alpha-quartz SiO2 (P3221), F on O's site next to P on Si's site, charge -1, spin 1/2, about C1 symmetry, nucleus: O with 1 Si at 1.60 Å and 1 P at 1.74 Å, 1.74 Å from the atom with the most spin
functional: DD-PBE0 on HSE06 geometries
remark: this charge is never the stable one
isotropic ¹⁷O hyperfine coupling a: -141 MHz
axial ¹⁷O hyperfine coupling b (A∥ = a + 2b): -18.7 MHz
quadrupole coupling eQVzz/h of ¹⁷O: -6.23 MHz
net spin on the atom (in its Voronoi cell): 0.122 electrons

gas-phase reaction AsH3 + H2O → AsH2(OH) + H2
functional: transition-state theory on PBE0-D3(BJ)
remark: not checked against measurements; the barrier from the reactants' complex may be much higher
log10 of the rate per molecule in s⁻¹ under 100 Pa of the co-reactant (200 °C): -22.6
log10 of the rate per molecule in s⁻¹ under 100 Pa of the co-reactant (300 °C): -18.1
log10 of the rate per molecule in s⁻¹ under 100 Pa of the co-reactant (400 °C): -14.9

one Re atom on free-standing pristine hexagonal bilayer SiO2, where it lands
functional: r2SCAN+rVV10
Bader charge of Re: 0.05 e
Hirshfeld moment of Re: 4.99 μB
net spin moment: 5 μB
shortest Re-O distance: 3.85 Å
shortest Re-Si distance: 4.53 Å

Σ17 (530)[001] symmetric tilt grain boundary in bcc Nb
functional: PBEsol + Landauer transport
remark: the same calculation in r2SCAN missed its lab check
specific resistance: 0.536 fΩ m²
mean electron reflection probability: 50.6 %
Landauer conductance per area: 0.9440 ×10¹⁵ S/m²

gas-phase dissociation CuCp(PF3) → Cu(PF3) + Cp
functional: r2SCAN-D4//ωB97X-D3(BJ)
remark: not checked against measurements
bond dissociation energy at 0 K: 3.92 eV

Al2O3/Al0.25Ga0.75N(0001) interface, O atom (bonded to 3 Al at 1.76 to 1.86 Å; 2.5 Å from the defect's centre; 2.9 Å into the amorphous Al2O3 from the interface at the N face (000-1) of Al0.25Ga0.75N) at an O vacancy (charge +2; 1.1 Å into the amorphous Al2O3 from the interface at the N face (000-1) of Al0.25Ga0.75N) in a stack
functional: HSE
remark: one small model of the interface; the glass has partly ordered; includes a wider rearrangement of the stack
intrinsic-atomic-orbital (IAO) charge of O (ground state): -0.89 e

Sc-doped wurtzite GaN (41.7% of cations replaced), dopants in full columns along [0001], fully relaxed Ga28Sc20N48 supercell
functional: r²SCAN
lattice constant a: 3.340 Å
lattice constant c: 5.184 Å

Si• with Ge, O and Si back bonds near the interface of HfO2/SiO2 on Si0.5Ge0.5(001) coherently strained to Si, 0.7 Å into the Si0.5Ge0.5 from interface 1, the upper (001) face of Si0.5Ge0.5 against SiO2, total charge 0, reaction: Si• + H2O → Si-OH + H
functional: LC-ωPBE
remark: one path at one site in one model; the molecule starts bonded to another atom; the released atom ends up bonded, not free; not checked against measurements
forward barrier: 2.35 eV

a Ga dangling bond (backed by three N) near the interface of Al2SiO5 on GaN(0001), 0.8 Å into the GaN from interface 1, the Ga face, (0001), of GaN against Al2SiO5
functional: HSE
remark: one site in one model; shallow levels aren't counted
stable charge with the Fermi level at the VBM of GaN: 1 e
stable charge with the Fermi level at the CBM of GaN: 0.00 e

brookite TiO2 with 1 Ge for Ti in 16 formula units, stress-free
functional: HSE06 on r2SCAN+rVV10 geometries
remark: the same calculation in r2SCAN+rVV10 missed its lab check; these methods wrongly put other TiO2 phases below rutile; the brookite cell's phonons weren't tested
energy relative to the rutile phase: -29.0 meV per formula unit

a-InGaZnO4 at a low density of 5.24 g/cm³, Zn atom (neighbours O at 1.91, 1.96, 1.97 and 2.17 Å; nearest metal Zn at 3.02 Å; 2.62 Å from the defect) at interstitial H (charge +1; as a hydroxyl; nearest metals Zn at 2.4 Å, In at 2.6 Å, Zn at 2.6 Å, Zn at 2.8 Å and In at 2.9 Å)
functional: LAK ΔSCF on r2SCAN geometries
remark: not checked against measurements; a learned potential made the glass; without the cell's charged background, about 0.2 eV higher per unit of positive charge
core-level Zn 2p binding-energy shift (relative to its element's mean in the defect-free film): 0.43 eV

perovskite SrTiO3, (001) film clamped to the lattice of BaSnO3, space group Ima2
functional: GGA-PBEsol
remark: not checked against measurements
calculated band gap: 2.9 eV

SiHF2* decomposition to SiF2* + H* on the Si termination of C49-TiSi2(021) in the a < c < b cell setting
functional: harmonic transition-state theory on RPBE//rev-vdW-DF2
remark: the barrier may be too low, as DFT didn't follow the whole path
log10 of the forward rate constant in s⁻¹ (200 °C): 7.8
log10 of the forward rate constant in s⁻¹ (300 °C): 8.7
log10 of the forward rate constant in s⁻¹ (400 °C): 9.4
log10 of the backward rate constant in s⁻¹ (300 °C, per site at unit coverages): 5.7

amorphous Al2O3/amorphous In3GaZn2O8 heterostructure, O atom (bonded to 2 Al at 1.73 to 1.74 Å with an angle of 138°; 4.9 Å from the defect's centre; 1.8 Å into the amorphous Al2O3 from the interface) at an O vacancy (charge +2; 2.8 Å into the amorphous In3GaZn2O8 from the interface) in a stack
functional: r2SCAN ΔSCF on HSE06 geometries
remark: atoms' shifts narrowly missed their lab check; one small model of the interface; includes a wider rearrangement of the stack; atoms move off their sites
core-level O 1s binding-energy shift (relative to the same atom without the defect): 0.73 eV

reaction Al(hfac)(CH3)* → Al(hfac)* + CH3* on Rh(211), hfac: hexafluoroacetylacetonate
functional: harmonic transition-state theory on rev-vdW-DF2
remark: this method missed its lab check on barriers
log10 of the forward rate constant in s⁻¹ (200 °C): 12.7
log10 of the forward rate constant in s⁻¹ (300 °C): 12.7
log10 of the forward rate constant in s⁻¹ (400 °C): 12.8
log10 of the backward rate constant in s⁻¹ (300 °C, per site at unit coverages): 8.3

aluminium nitride, Sn_Al, defects of charge -1 at 1 × 10²⁰ cm⁻³, no scattering by free electrons or holes
functional: HSE06 (partly with r2SCAN force constants) + T-matrix and Boltzmann transport
remark: the same calculation in r2SCAN missed its lab check on dopants that give free carriers; the defect's scattering is probably a little low
lattice thermal conductivity at 300 K (perpendicular to c): 93.0 W/(m K)
lattice thermal conductivity at 300 K (along c): 99.8 W/(m K)

w-AlN:In with In at 33.3% of cation sites, (0001) growth plane, 0% biaxial strain, disorder represented by a single quasi-random Al32In16N48 supercell
functional: r²SCAN
remark: the same calculation in r2SCAN+rVV10 missed its lab check
optical permittivity perpendicular to c: 4.99
optical permittivity along c: 5.22

Ni impurity at the bcc Mo Σ5 (310)[001] symmetric tilt GB, replacing Mo, 1.27 solute atoms per nm²
functional: LAK + Landauer transport
remark: the same calculation in r2SCAN missed its lab check on pure metals' clean boundaries; may not be converged
specific resistance added to the clean boundary's: 0.1 fΩ m²
specific resistance: 0.803 fΩ m²
mean electron reflection probability: 48.7 %
Landauer conductance per area: 0.6065 ×10¹⁵ S/m²

N2 on clean Si0.5Ge0.5(100)-p(2×2) with buckled dimers, associative (non-dissociative) adsorption at 0.82 nm⁻²
functional: RPBE-D3//r2SCAN+rVV10
remark: the same calculation in r2SCAN+rVV10 missed its lab check; one random arrangement of the alloy
adsorption energy (negative if bound): -0.03 eV

gas-phase dissociative ionization e⁻ + BuPO3H2 → CH3CH2CH2CH2PO2OH + H⁺ + 2 e⁻, parent molecule: butylphosphonic acid
functional: r2SCAN-D4//ωB97X-D3(BJ)
remark: not checked against measurements
thermochemical threshold energy at 0 K: 18.03 eV

interstitial F solute at the symmetric tilt grain boundary of C11b MoSi2 with boundary plane (114) and tilt axis [1-10], one impurity atom per 0.81 nm²
functional: r²SCAN
remark: not checked against measurements; the host has moments that may be an artifact; the fracture surfaces are metastable
Rice-Wang change in the work of separation per solute atom (negative if embrittling) (solute left where the cleavage finds it): -2.73 eV
change in the work of separation per area (solute left where the cleavage finds it): -0.54 J/m²
free-surface segregation energy from an interstitial site in bulk MoSi2 (negative if bound) (solute left where the cleavage finds it): -6.16 eV

nickel monosilicide (Pnma), chemical (antisite) disorder, S_LRO = 0.75, versus 1 for the ordered crystal and 0 for random site occupancy
functional: LDA on PBEsol geometries
remark: the lattice partly rebuilt itself on relaxing; a cell changed shape, which a film might not allow; not fully relaxed
density of states at the Fermi level: 0.35 states/(eV atom)
energy above the perfect crystal: 0.169 eV/atom

the gas-phase reaction Ru(C2H5)Cp(CO) + SiH(OSiH3)3 → RuH(Si(OSiH3)3)(C2H5)Cp(CO), second reactant: a molecular model of a hydride; surface modeled: silica
functional: transition-state theory with Eckart tunneling on PBE0-D3(BJ)//ωB97X-D3(BJ)
remark: not checked against measurements
log10 of the rate constant in cm³ molecule⁻¹ s⁻¹ (100 °C, high-pressure limit): -20.5
log10 of the rate constant in cm³ molecule⁻¹ s⁻¹ (200 °C, high-pressure limit): -19.5
log10 of the rate constant in cm³ molecule⁻¹ s⁻¹ (300 °C, high-pressure limit): -18.8
log10 of the rate constant in cm³ molecule⁻¹ s⁻¹ (400 °C, high-pressure limit): -18.3

gaseous MoCl(NCMe)2, name: bis(acetonitrile)chloromolybdenum
functional: ωB97M-V//ωB97X-D3(BJ)
remark: not checked against measurements
vertical ionization energy: 6.02 eV
adiabatic ionization energy: 5.02 eV